First-principles data

crystal; space group; case; functional; remark; log10 of the equilibrium pairing constant (the pairs' concentration over the product of the lone atoms', all per host atom, in dilute solution at 100 °C); log10 of the equilibrium pairing constant (the pairs' concentration over the product of the lone atoms', all per host atom, in dilute solution at 400 °C)
Rh; Fm-3m; Cu-O pair (Cu on Rh's site and interstitial O), 108-site supercell; RPBE on rescaled r2SCAN geometries; "not checked against measurements; only an order of magnitude, with no vibrational entropy"; 4.6; 2.8
Mo; #229; O–O interstitial–interstitial complex, 108-site supercell; RPBE on rescaled r2SCAN geometries; "not checked against measurements; the interaction reaches far, so further shells and periodic images may matter; only an order of magnitude, with no vibrational entropy"; 12.8; 7.1
Ir; Fm-3m; Cu-N pair (Cu on Ir's site and interstitial N), 108-site supercell; PBEsol on rescaled r2SCAN geometries; "not checked against measurements; only an order of magnitude, with no vibrational entropy"; 4.4; 2.8